DFT results

When I trapped at a vacancy of Rh in RhSi (Pnma) (I next to 5 Rh and 5 Si, one Si atom moved from its own site to a site of Rh) is calculated with r2SCAN, the q_Bader(I) is 0.08 e and the Bader atomic volume of iodine is 19.7 Å3.
When an I atom (bonded to Hf, and to Ge of the surface; I-Hf 2.86 Å, I-surface Ge 2.92 Å; one of 2 alike) of intact adsorbed HfI4 on clean Ge(100)-p(2×2) with buckled dimers (coverage 0.78 per nm²) is calculated with r2SCAN on r2SCAN+rVV10 geometries, the atoms-in-molecules (AIM) charge on I in the ground state is -0.45 e, the I Bader charge (core-hole state, incl. hole charge) is 0.06 e and the change in adsorbate Bader electron population from the ground state to the core-hole state (overestimates electron transfer) is 0.33.
We ran r2SCAN on r2SCAN+rVV10 geometries on an I atom (bonded to Ti, and to 2 Ni of the surface) of intact adsorbed TiI4 on bare NiSi(010), in the setting Pnma, whose b is the shortest axis (coverage 0.89 per nm²) (remark: the thin slab distorts; the surface is metastable, as it has a lower form; partly dissociated, with a bond stretched by over 18%; at best metastable, as a reacted form is lower) and found that its atoms-in-molecules (AIM) charge on I in the ground state is -0.31 e, its I Bader charge (core-hole state, incl. hole charge) is 0.02 e and its change in adsorbate Bader electron population from the ground state to the core-hole state (overestimates electron transfer) is 0.77.